BFSe (space group Amm2, no. 38) by r2SCAN+rVV10 => energy of formation -1.35 eV per atom
Fe2P-type BaCl$_{2}$ by r2SCAN, for one domain at 0 K => size of the longitudinal piezoelectric coefficient d along c 0.0 pC/N
ordered K$_{0.5}$Na$_{0.5}$AuH$_{3}$ (space group P4/nmm, no. 129) by DFT-r2SCAN => volume 12.9 Å³ per atom
As$_{2}$GeK$_{2}$ (space group Ibam, no. 72) by r2SCAN+rVV10 => cooling rate of a hot electron by polar phonons 2.006 eV/ps, time between a hot electron's emissions of polar phonons 6.7 fs, mass of a hot electron 1.611 mₑ, cooling rate of a hot hole by polar phonons 1.875 eV/ps, time between a hot hole's emissions of polar phonons 6.9 fs, mass of a hot hole 1.362 mₑ
ZrRe2H4 (space group I41/a) by DFT-r2SCAN => energy of formation -0.04 eV per atom
IO$_{4}$Y (space group Pca2$_{1}$, no. 29) by DFT-r2SCAN => electronic permittivity 4.23, lowest optical vibration at Γ 55 cm⁻¹, highest vibration at Γ, with the longitudinal shift 801 cm⁻¹, mean frequency of the polar vibrations 113 cm⁻¹, ions' part of the static permittivity 9.0
Br$_{4}$K$_{2}$Pd (space group P4/mmm, no. 123) by a calculation of effective masses (r2SCAN on HSE06+D3's structure, without spin-orbit coupling) => hole mass in the lightest direction 1.67 mₑ, hole mass in the heaviest direction 8.49 mₑ, holes' distance to the next band at their edge 0.13 eV, electrons' least distance to the next band, among the states near their edge 4.52 eV, holes' least distance to the next band, among the states near their edge 0.00 eV, greatest mass of either carrier in any direction in r2SCAN 8.49 mₑ
CaCl$_{6}$Pb$_{2}$ (space group P$\bar{6}$2m, no. 189) by vdW-DF-cx => density 5.22 g/cm³, energy above competing phases 12 meV/atom